Q: What does vdW-DF give for Mg$_3$SnS$_4$ in P4/mmm, No. 123 (remark: doubtful: the gap is so narrow that the bands may be crossed or inverted)?
A: The calculated smallest direct gap is 0.359 eV.

Q: What does HISS give for Lu$_2$AsBi in R$\bar{3}$m, No. 166 (-1.2% (0001) biaxial strain) (remark: without LO-TO splitting)?
A: The highest zone-center phonon frequency is 174 cm-1.

Q: What does B3PW91 give for SnSi$_7$ in Amm2, No. 38 (ε_[001] = +2.25%, uniaxial)?
A: The calculated band gap is 1.2 eV.

Q: What does DFT-PBEsol give for LuAl in Pm-3m (+0.8% uniaxial strain along [001])?
A: The density of states within about 0.2 eV of the Fermi level is 0.403 states/eV per atom, the mean Fermi velocity is 6.363 10⁵ m/s, the energy relative to the unstrained cell is 0.122 meV/atom and the uniaxial stress, positive in tension is 0.247 GPa.